Computed values

diamond cubic Si (Fd-3m), Au on Si's site next to Sn on Si's site, charge 0, spin 1/2, about Cs symmetry, nucleus: Si with 4 Si at 2.32 to 2.36 Å, 4.7 Å from the atom with the most spin, mean of 2 alike
functional: PBEsol on HSE06 geometries
remark: the isotropic part lacks core polarization
isotropic hyperfine interaction with the ²⁹Si nucleus: -13.8 MHz
axial spin-dipolar term b of the ²⁹Si A-tensor (A∥ = a_iso + 2b): -2.57 MHz

sinoite (Si2N2O), F–F defect pair (FO–FO), charge -1, spin 1/2, about Cs symmetry, nucleus: Si with 1 O at 1.64 Å and 3 N at 1.72 to 1.73 Å, 3.03 Å from the atom with the most spin, mean of 2 alike
functional: PBEsol on HSE06 geometries
remark: this charge is never the stable one; the isotropic part lacks core polarization
isotropic hyperfine interaction with the ²⁹Si nucleus: -33.7 MHz
axial spin-dipolar term b of the ²⁹Si A-tensor (A∥ = a_iso + 2b): -1.74 MHz